DFT results

Within r2SCAN, CaS$_3$Sb (space group Pnma, No. 62) is found to have an interband ε2 (0.5 eV) of 14, an interband ε2 (0.75 eV) of 15, an interband ε2 (1 eV) of 7.6, an interband ε2 (1.25 eV) of 2.7, an interband ε2 (1.5 eV) of 3.6 and an interband ε2 (2 eV) of 9.7.
La$_7$N$_2$Sn$_3$ (space group Cmmm, No. 65) was studied in r2SCAN, where its interband ε2 (3 eV) equals 11 and its interband ε2 (5 eV) equals 7.8.
Within r2SCAN, AlPt$_3$Si$_4$Y$_2$ (space group P-4m2, No. 115) is found to have an interband ε2 (0.5 eV) of 54, an interband ε2 (0.75 eV) of 29, an interband ε2 (1 eV) of 22, an interband ε2 (1.25 eV) of 19, an interband ε2 (1.5 eV) of 14 and an interband ε2 (2 eV) of 15.
Within r2SCAN, Au$_5$Cu$_3$ (space group P4/mmm, No. 123) is found to have an interband ε2 (0.5 eV) of 43, an interband ε2 (0.75 eV) of 20, an interband ε2 (1 eV) of 7.7, an interband ε2 (1.25 eV) of 3.9, an interband ε2 (1.5 eV) of 2.2 and an interband ε2 (2 eV) of 6.6.
MgScY$_4$ (space group P4/mmm, No. 123) was studied in r2SCAN, where its interband ε2 (0.5 eV) equals 41, its interband ε2 (0.75 eV) equals 30, its interband ε2 (1 eV) equals 32, its interband ε2 (1.25 eV) equals 24, its interband ε2 (1.5 eV) equals 17 and its interband ε2 (2 eV) equals 16.
Within r2SCAN, Al$_7$CuSr$_2$ (space group P-4m2, No. 115) is found to have an interband ε2 (0.5 eV) of 38, an interband ε2 (0.75 eV) of 38, an interband ε2 (1 eV) of 29, an interband ε2 (1.25 eV) of 24, an interband ε2 (1.5 eV) of 23 and an interband ε2 (2 eV) of 29.
GeLaMgSi (space group I4$_1$/amd, No. 141) was studied in r2SCAN, where its interband ε2 (3 eV) equals 16 and its interband ε2 (5 eV) equals 8.4.
Within r2SCAN, MgNb$_3$S$_6$ (space group P6$_3$22, No. 182) is found to have an interband ε2 (0.5 eV) of 0.46, an interband ε2 (0.75 eV) of 0.03, an interband ε2 (1 eV) of 0.00, an interband ε2 (1.25 eV) of 0.13, an interband ε2 (1.5 eV) of 0.65 and an interband ε2 (2 eV) of 3.1.
Au$_6$RhZr$_2$ (space group C2/m, No. 12) was studied in r2SCAN, where its interband ε2 (3 eV) equals 18 and its interband ε2 (5 eV) equals 9.4.
Within r2SCAN, AlRu$_2$Sc (space group P4/mmm, No. 123) is found to have an interband ε2 (3 eV) of 12 and an interband ε2 (5 eV) of 12.
Within r2SCAN, Ga$_2$HfRu (space group P2$_1$/m, No. 11) is found to have an interband ε2 (0.5 eV) of 35, an interband ε2 (0.75 eV) of 32, an interband ε2 (1 eV) of 35, an interband ε2 (1.25 eV) of 26, an interband ε2 (1.5 eV) of 25 and an interband ε2 (2 eV) of 19.
GePdSr (space group P2$_1$3, No. 198) was studied in r2SCAN, where its interband ε2 (3 eV) equals 9.9 and its interband ε2 (5 eV) equals 5.2.